PET-OMat-S (machine-learned potential) gives Mg<sub>2</sub>MnSe<sub>3</sub> [No. 12] ((100) plane strained biaxially by +2%, remaining dimensions unchanged) an energy relative to the unstrained cell of 7.654 meV/atom and a mean in-plane stress, positive in tension of 2.819 GPa.
PET-OMAD-S (machine-learned potential) gives HfLi<sub>2</sub>MoO<sub>6</sub> [No. 5] (-0.8% isotropic strain within the (010) plane) an energy relative to the unstrained cell of 0.581 meV/atom and a mean in-plane stress, positive in tension of -0.971 GPa.
PET-OMat-S (machine-learned potential) predicts that MnS<sub>2</sub>Zn [No. 8] (+0.75% isotropic strain within the (001) plane) has an energy relative to the unstrained cell of 0.886 meV/atom and a mean in-plane stress, positive in tension of 0.870 GPa.
GFN1-xTB (tight binding) predicts that 2H graphite (C) (+1% isotropic strain within the (0001) plane) has an energy relative to the unstrained cell of 7.784 meV/atom and a mean in-plane stress, positive in tension of 14.24 GPa.
PET-OMat-S (machine-learned potential) gives Sr2HfZrN4 [C2/m] (+1.5% uniaxial strain along [100]) an energy relative to the unstrained cell of 2.876 meV/atom and a uniaxial stress, positive in tension of 4.213 GPa.
PET-OMat-S (machine-learned potential) gives Co6Pd [C2/m] (-3% biaxial strain in the (100) plane) an energy relative to the unstrained cell of 17.29 meV/atom and a mean in-plane stress, positive in tension of -8.515 GPa.
GGA-PBEsol gives wurtzite HgTe [P63mc] (-0.75% biaxial strain in the (11-20) plane) an energy relative to the unstrained cell of 0.686 meV/atom and a mean in-plane stress, positive in tension of -0.420 GPa.
MACE-MPA-0 (machine-learned potential) gives ordered Sc<sub>0.75</sub>Al<sub>0.25</sub>N [No. 12] ([100], [010] shear strain component = +2.25%) an energy relative to the unstrained cell of 2.115 meV/atom and a shear stress of 2.798 GPa.
GGA-PBEsol predicts that a two-dimensional crystal of AlCl3 (isotropic in-plane strain of -1%) has an energy relative to the unstrained cell of 1.402 meV/atom and a mean in-plane stress, positive in tension of -0.554 N/m.
GGA-PBEsol predicts that ordered LaRu<sub>3</sub>Si<sub>0.5</sub>Ge<sub>1.5</sub> [No. 187] (-3.6% isotropic strain within the (0001) plane) (remark: doubtful) has an energy relative to the unstrained cell of 41.68 meV/atom.
TPSS gives CdHg<sub>2</sub>O<sub>6</sub>Zn<sub>3</sub> [No. 8] (+3% isotropic strain within the (100) plane) an energy relative to the unstrained cell of 6.174 meV/atom and a mean in-plane stress, positive in tension of 2.715 GPa.
r²SCAN+D3(BJ) predicts that ordered Zr<sub>0.5</sub>Ti<sub>0.5</sub>Se<sub>2</sub> [No. 10] (-1.2% isotropic strain within the (100) plane) has an energy relative to the unstrained cell of 3.286 meV/atom and a mean in-plane stress, positive in tension of -1.702 GPa.
SevenNet-l3i5 (machine-learned potential) predicts that Zr3TiO8 [Amm2] (-0.5% uniaxial strain along [100]) has an energy relative to the unstrained cell of 0.105 meV/atom and a uniaxial stress, positive in tension of -0.581 GPa.
PET-MAD-S 1.6 (machine-learned potential) gives Ga<sub>6</sub>N<sub>5</sub>P [No. 8] (+3% isotropic strain within the (001) plane) an energy relative to the unstrained cell of 19.30 meV/atom and a mean in-plane stress, positive in tension of 7.953 GPa.
rigid-ion Morse (force field) predicts that ZrTiO4 [Cmmm] (-1.6% biaxial strain in the (100) plane) has an energy relative to the unstrained cell of 9.327 meV/atom and a mean in-plane stress, positive in tension of -8.262 GPa.
MACE-MPA-0 (machine-learned potential) predicts that MoN<sub>2</sub>V [No. 187] (uniaxially strained by +1.5% along [11-20], zero transverse strain) has an energy relative to the unstrained cell of 3.331 meV/atom and a uniaxial stress, positive in tension of 7.475 GPa.
PET-MAD-S 1.6 (machine-learned potential) gives CsF<sub>5</sub>Pd<sub>2</sub> [No. 74] ((001) plane strained biaxially by +2.25%, remaining dimensions unchanged) an energy relative to the unstrained cell of 5.433 meV/atom and a mean in-plane stress, positive in tension of 2.102 GPa.
LDA predicts that AsCdHgI [No. 160] (-3% isotropic strain within the (0001) plane) has an energy relative to the unstrained cell of 21.58 meV/atom and a mean in-plane stress, positive in tension of -3.812 GPa.
PET-OMat-S (machine-learned potential) predicts that Co<sub>2</sub>NiS<sub>4</sub> [No. 227] (uniaxially strained by +3% along [001], zero transverse strain) has an energy relative to the unstrained cell of 7.741 meV/atom and a uniaxial stress, positive in tension of 5.634 GPa.
GGA-PBE predicts that α-GeTe (+1% isotropic strain within the (0001) plane) has an energy relative to the unstrained cell of 1.510 meV/atom and a mean in-plane stress, positive in tension of 0.834 GPa.
PET-OMat-S (machine-learned potential) gives an ultrathin sheet of ordered Cd<sub>0.5</sub>Zn<sub>0.5</sub>Cl<sub>2</sub> (in-plane strain: +1%, biaxial) an energy relative to the unstrained cell of 1.133 meV/atom and a mean in-plane stress, positive in tension of 0.438 N/m.
PET-OMat-S (machine-learned potential) predicts that WGeSi [I4mm] (-3.6% uniaxial strain along [110], other dimensions held) has an energy relative to the unstrained cell of 26.59 meV/atom and a uniaxial stress, positive in tension of -17.19 GPa.
GGA-PBEsol predicts that BiNbTe4 [Imma, No. 74] (+0.5% equibiaxial strain in (010)) has an energy relative to the unstrained cell of 0.191 meV/atom and a mean in-plane stress, positive in tension of 0.209 GPa.
MACE-MPA-0 (machine-learned potential) gives NaO [No. 189] ((11-20) plane strained biaxially by -2.4%, remaining dimensions unchanged) an energy relative to the unstrained cell of 6.521 meV/atom and a mean in-plane stress, positive in tension of -3.488 GPa.
GGA-PBEsol gives CaPbTi2O6 [Pmm2] (-2.25% uniaxial strain along [010]) an energy relative to the unstrained cell of 2.655 meV/atom and a uniaxial stress, positive in tension of -3.006 GPa.
MACE-MPA-0 (machine-learned potential) gives Al<sub>9</sub>Co<sub>2</sub>Eu [No. 191] (uniaxial strain ε = +3% along [1-100]) an energy relative to the unstrained cell of 4.439 meV/atom and a uniaxial stress, positive in tension of 2.740 GPa.
GGA-PBE gives GeSiO4 [Cmmm] (+3% uniaxial strain along [010]) an energy relative to the unstrained cell of 9.436 meV/atom and a uniaxial stress, positive in tension of 11.18 GPa.
MEAM (force field) gives NiCu5 [P4/mmm] (+0.5% uniaxial strain along [100]) an energy relative to the unstrained cell of 0.141 meV/atom and a uniaxial stress, positive in tension of 0.768 GPa.
EAM (force field) gives AgAl [No. 187] (-1% isotropic strain within the (0001) plane) (remark: doubtful: it relaxed to a cell whose proportions differ from the given one's by over 8%) an energy relative to the unstrained cell of 2.311 meV/atom and a mean in-plane stress, positive in tension of -2.261 GPa.
Tersoff (force field) gives ordered Ge<sub>0.1</sub>Si<sub>0.9</sub> [No. 119] (uniaxial strain ε = -0.8% along [100]) an energy relative to the unstrained cell of 0.564 meV/atom and a uniaxial stress, positive in tension of -1.112 GPa.
GGA-PBE gives Ag<sub>2</sub>Sr [No. 74] (+3% isotropic strain within the (001) plane) (remark: doubtful) an energy relative to the unstrained cell of 7.577 meV/atom.
SevenNet-0 (machine-learned potential) gives GeSi<sub>4</sub>Sn<sub>2</sub> [No. 160] (+0.5% isotropic strain within the (0001) plane) an energy relative to the unstrained cell of 0.305 meV/atom and a mean in-plane stress, positive in tension of 0.399 GPa.